Simulation summary

bixbyite In2O3 (Ia-3, #206), Hg at the In position (Hg_In), charge 0, spin 1/2, on the In site with 6 O at a mean 2.19 Å, about C2 symmetry, nucleus: In with 6 O at 2.16 to 2.19 Å, 2.19 Å from the atom with the most spin, mean of 2 alike
functional: PBEsol on HSE06 geometries
remark: the isotropic part lacks core polarization
Fermi contact hyperfine parameter a of ¹¹⁵In: -25.8 MHz
b(¹¹⁵In) (A∥ = a + 2b): 1.65 MHz